Computed values

Crystal; Symmetry; Case; Method; Remark; Result
wurtzite AlN; #186; Cr_Al, atoms exchanged with reservoirs of the pure elements; r2SCAN with HSE06 band edges; not checked against measurements; "E_form (EF at midgap) 3.21 eV; equilibrium charge state for a mid-gap Fermi level 1 e"
ZrO2; Pca21; Ba on Zr's site, with the pure elements as reservoirs; DFT-HSE06; "a hybrid suits this metal reservoir poorly; not checked against measurements"; "E_form (EF at midgap) 5.83 eV; equilibrium charge state for a mid-gap Fermi level -2 e; defect formation energy at the valence band maximum (q = -2) 11.36 eV"
2H-WSe2; P63/mmc; Zn on W's site, with the pure elements as reservoirs; rev-vdW-DF2 with HSE06 band edges; not checked against measurements; "E_form (EF at midgap) 3.70 eV; equilibrium charge state for a mid-gap Fermi level -1 e"
ordered In0.125Al0.875N; #8; Ag_In, ordered alloy, elemental reference states for all atomic chemical potentials; r2SCAN with HSE06 band edges + a polaron self-interaction correction; not checked against measurements; "E_form (EF at midgap) 4.23 eV; equilibrium charge state for a mid-gap Fermi level -1 e"
zinc-blende Ge0.5Si0.5; #216; N_i, atoms exchanged with reservoirs of the pure elements; rev-vdW-DF2 with HSE06 band edges; "a lower state may be missing; not checked against measurements"; "E_form (EF at midgap) 1.57 eV; equilibrium charge state for a mid-gap Fermi level 0.00 e"
diamond cubic Si; -; H_Si, atoms exchanged with reservoirs of the pure elements; r2SCAN with HSE06 band edges; not checked against measurements; "E_form (EF at midgap) 3.36 eV; equilibrium charge state for a mid-gap Fermi level 0.00 e"
ordered Hf0.5Zr0.5O2; #2; C_Hf, ordered alloy, elemental reference states for all atomic chemical potentials; r2SCAN with HSE06 band edges; not checked against measurements; "E_form (EF at midgap) 9.32 eV; equilibrium charge state for a mid-gap Fermi level 0.00 e"
cubic CeO2; -; Mg_Ce, atoms exchanged with reservoirs of the pure elements; r2SCAN with HSE06 band edges; not checked against measurements; "E_form (EF at midgap) 7.02 eV; equilibrium charge state for a mid-gap Fermi level -2 e"
YAG (Y3Al5O12); -; Mo_Al, Wyckoff site 16a, coordination number 6 with O ligands, mean distance 1.92 Å, each chemical potential equal to the energy per atom of the pure element; rev-vdW-DF2 with HSE06 band edges; not checked against measurements; "E_form (EF at midgap) 4.38 eV; equilibrium charge state for a mid-gap Fermi level 1 e"
anatase TiO2; #141; Mg_i, atoms exchanged with reservoirs of the pure elements; r2SCAN with HSE06 band edges; "a lower state may be missing; not checked against measurements"; "E_form (EF at midgap) -4.81 eV; equilibrium charge state for a mid-gap Fermi level 2 e"
zinc-blende GaSb; #216; N_i, atoms exchanged with reservoirs of the pure elements; DFT-HSE06; "an unsure finite-size correction; a lower state may be missing; not checked against measurements"; "E_form (EF at midgap) 2.95 eV; equilibrium charge state for a mid-gap Fermi level -1 e; defect formation energy at the valence band maximum (q = 0) 3.03 eV; defect formation energy at the valence band maximum (q = -1) 3.39 eV"
ordered Ge0.25Si0.75; #115; vanadium substituting for Si, chemically ordered alloy, 2g lattice site, coordination shell of 2 Si and 2 Ge with mean radius 2.38 Å, atoms exchanged with the pure elemental phases; r2SCAN with HSE06 band edges; not checked against measurements; "E_form (EF at midgap) 2.18 eV; equilibrium charge state for a mid-gap Fermi level -1 e"
normal spinel MgAl2O4; -; Li_Mg, atoms exchanged with reservoirs of the pure elements; rev-vdW-DF2 with HSE06 band edges; not checked against measurements; "E_form (EF at midgap) 1.75 eV; equilibrium charge state for a mid-gap Fermi level -1 e"
Si2ON2; #36; S_O, atoms exchanged with reservoirs of the pure elements; rev-vdW-DF2 with HSE06 band edges; "not converged with the cell's size; not checked against measurements"; "E_form (EF at midgap) 3.96 eV; equilibrium charge state for a mid-gap Fermi level 0.00 e"
As2Se3; C2/m; Cu on As's site, on the 4i site with 6 Se neighbours at a mean 2.68 Å, with the pure elements as reservoirs; r2SCAN+rVV10 with HSE06 band edges; not checked against measurements; "E_form (EF at midgap) 0.37 eV; equilibrium charge state for a mid-gap Fermi level -1 e"
alpha-AlF3; -; Y_Al, atoms exchanged with reservoirs of the pure elements; DFT-HSE06; "a hybrid suits this metal reservoir poorly; not checked against measurements"; "E_form (EF at midgap) -0.94 eV; equilibrium charge state for a mid-gap Fermi level 0.00 e; defect formation energy at the valence band maximum (q = +1) -1.12 eV; defect formation energy at the valence band maximum (q = 0) -0.94 eV"